Mn2SeSO8 [Amm2] (under biaxial strain of -1% in the (001) plane) was studied in r²SCAN, where its m_e* equals 0.54 m₀.
orthorhombic ZnSiN2 [Pna21] (+1.5% uniaxial strain along [100]) was studied in r²SCAN, where its m_e* equals 0.34 m₀.
Within GGA-PBE, 8H-zinc(II) sulfide (under biaxial strain of +2.4% in the (0001) plane) is found to have a m_e* of 0.17 m₀. As measured, unstrained ZnS (phase not stated) has an electron mass of 0.28 m_e (300 K).
Pb2ZrTiO6 [P4/mmm] was studied in DFT-LDA (remark: doubtful), where its m_e* equals 0.69 m₀.
ordered Ga0.75Al0.25Te0.125Se0.875 [P3m1] (under biaxial strain of +0.5% in the (10-10) plane) was studied in DFT-LDA, where its m_e* equals 0.12 m₀.
Within GGA-PBEsol, anti-CdCl2-type cesium monoxide (under biaxial strain of -2.4% in the (0001) plane) is found to have a m_e* of 0.36 m₀.
Within GGA-PBEsol, α-quartz silicon dioxide (under biaxial strain of +1% in the (0001) plane) is found to have a m_e* of 0.50 m₀. When SiO2 (amorphous) is measured, the electron mass is 0.5 m_e (film, tunnelling effective mass, thermally grown thin oxide, Fowler-Nordheim tunnelling).
ordered Hf0.5Ti0.5O2 [Cm] (under biaxial strain of +1% in the (010) plane) was studied in r²SCAN (remark: doubtful), where its m_e* equals 5.97 m₀.